Crystal	Symmetry	System	Theory	Remark	net spin magnetization integrated over the cell [μ_B]	Maximum local spin moment [μ_B]
dilithium sulfide (Li2S)	Immm	Cl dopant on a S site, under +3.6% of biaxial strain in the (110) plane, 1 in 16	PBEsol	doubtful	0.051	0.000
Al3NO3	R-3m	neutral missing N atom, 56-atom cell	r2SCAN+D4	-	1	0.183
Zn2SSe	P3m1	neutral missing Zn atom (site 6 of 6), 36-atom cell	LDA	doubtful	0.407	0.077
In2Ga3AlN6	Cm	neutral missing Ga atom (site 3 of 3), 24-atom cell	PBEsol	-	2.932	0.486
SnSiO4	P-421m	neutral missing Si atom, 24-atom cell	PBE+D3(BJ)	-	3.985	0.610
CdHgSTe	P3m1	vanadium dopant on a Cd site, under +0.8% of biaxial strain in the (0001) plane (on the ordered crystal's own axes), 11.1% V	AM05	doubtful: the moment doesn't fit the electron count, so bands are partly filled on this k-mesh	2.251	1.933
Ga2AlP3	P3m1	neutral missing Ga atom (site 1 of 2), 24-atom cell	PBE	doubtful: the moment doesn't fit the electron count, so bands are partly filled on this k-mesh	0.826	0.177
AlB2P3	Cmc21	Hg dopant on an Al site, 1 in 12	PBE+D3	doubtful	0.000	0.000